First-principles data

With MEAM (force field), we obtain for cubic TiC (pressure: 2.5 GPa) (remark: without LO-TO splitting) an ω_max(Γ) of 693 cm-1.
Calculations on CuCl2 (P21/c) with r2SCAN meta-GGA yield an electronic density of states near the Fermi level (within about 0.2 eV) of 0.713 states/eV per atom.
Calculations on SnSi5N8 (Pm, #6) with DFT (PBEsol) yield a V/N of 11.4 Å³ per atom.
Calculations on In2GaAlP2As2 (Pm, #6) (Pm-ordered, unlike-pair fraction 46%) with PET-OMat-S (machine-learned potential) yield an E_rel (reference: Pm ordering, 62% unlike pairs) of 20.15 meV per atom.
Calculations on InFeO3 (R3c) (spins ferromagnetic) with DFT-LDA (remark: doubtful) yield an electronic density of states near the Fermi level (within about 0.2 eV) of 0.642 states/eV per atom and a spin polarization P close to the Fermi level of -89.66 %.
Calculations on α-cristobalite-type CO2 (P41212) (at 9 GPa) with r2SCAN meta-GGA yield a ρ_calc of 3.438 g/cm3, an average nearest-neighbor distance of 1.363 Å and a d_min(C–any atom) of 1.363 Å. When CO2 (dry ice, Pa-3) at ambient pressure is measured, the density is 1560 kg/m³, or 1.56 g/cm³.
With MACE-MPA-0 (machine-learned potential), we obtain for KInOSe (Pmm2) (-1.2% uniaxial strain along [100]) a strain energy Es of 0.712 meV per atom and a stress along the uniaxial loading direction (positive for tension) of -0.716 GPa.
With r2SCAN meta-GGA, we obtain for YLuAl2O6 (I-42m) a direction-averaged hole mass mh (harmonic mean) of 1.082 mₑ.
Calculations on niobium telluride (NbTe2) (R3m, #160) (pressure: 8 GPa) with DFT-LDA yield an electronic density of states near the Fermi level (within about 0.2 eV) of 0.864 states/eV per atom and a Fermi-surface average of vF of 2.667 10⁵ m/s.
With DFT (PBEsol), we obtain for Co2PBr (P-6m2, #187) (under biaxial strain of -1% in the (0001) plane) a calculated band gap of 0.00 eV.
With revPBE, we obtain for Cu2S (Pn-3m) (remark: doubtful) an isotropic shear modulus μ (Hill approximation) of 3.89 GPa, a Young's modulus (Voigt–Reuss–Hill average) of 11.44 GPa, an elastic constant C11 of 69.32 GPa, an elastic constant C12 of 62.73 GPa, an elastic constant C44 of 4.35 GPa and a νH of 0.471.
Calculations on calcium tin titanium oxide (CaSnTi2O6) (P4/mmm, #123) with LDA (VWN) yield a direction-averaged hole mass mh (harmonic mean) of 0.810 mₑ.
Calculations on GeSi3 (P-4m2) with GW (G0W0 from PBE) yield a calculated band gap of 0.78 eV.
With DFT (PBEsol), we obtain for Tl2Ag2SnS4 (Ibam) a ΔEf of -0.28 eV atom⁻¹.
Calculations on intermetallic Au2CuIn (P4/mmm, #123) (+3% equibiaxial strain in (001), other strain components zero) with DFT (PBE) yield a calculated band gap of 0.00 eV.
With DFT (PBE), we obtain for tungsten molybdenum nitride (WMoN2) (P63/mmc, #194) an electronic density of states near the Fermi level (within about 0.2 eV) of 0.361 states/eV per atom.